DFT results

| compound | case | method | remark | initial-state Ga 2p core-level binding energy shift relative to the pristine crystal for an atom 1.1 Å from the defect center [eV] | initial-state Ga 2p core-level binding-energy shift relative to the perfect crystal, averaged over 2 atoms 3.0 Å from the defect center [eV] | initial-state Ga 2p core-level binding energy shift relative to the pristine crystal for an atom 3.2 Å from the defect center [eV] | initial-state Ga 2p core-level binding-energy shift relative to the perfect crystal, averaged over 2 atoms 3.3 Å from the defect center [eV] | initial-state Ga 2p core-level binding energy shift relative to the pristine crystal for an atom 3.7 Å from the defect center [eV] |
|---|---|---|---|---|---|---|---|---|
| wurtzite gallium nitride | Ga interstitial next to a Ca atom occupying a Ga lattice site, charge +2 | r²SCAN | such values missed their lab check, which had only other elements | 1.88 | 1.50 | 1.02 | 0.88 | 1.02 |